[SOGGA] Li4Nb4OS7 in #8: calculated band gap = 0.78 eV
[sX-LDA] Cd4NaP3 in #166, (11-20)-oriented surface, t_film = 6.5 Å: ionization potential = 4.99 eV
[DFT-r2SCAN] BGeNaO4 in #82, (100)-oriented surface, t_film = 9.6 Å: ionization potential = 6.58 eV
[DFT-r2SCAN] GeLaNi in #194: lattice constant a = 4.133 Å, lattice constant c = 8.620 Å
[PET-MAD-S 1.6 (machine-learned potential)] V4ZnC2S in P-6m2, (11-20) surface, 6.0 Å film: surface energy = 2.21 J/m²
[DFT-PBEsol] FeSiTi in #189, Al_Si defect (next to 3 Fe and 6 Ti), 1 in every 9 substituted: net spin moment of the cell = 5.889 μB, largest spin moment on one atom = 0.926 μB
[ADP (force field)] elemental chromium in #223, (001)-oriented surface, t_film = 12.9 Å: surface energy = 2.11 J/m² [lab value: Cr (bcc, Im-3m): mean surface energy = 2.2 J/m²]
[rVV10] F8MgO2V2 in #12, sheet, 1-layer-thick film: formation energy = -2.98 eV per atom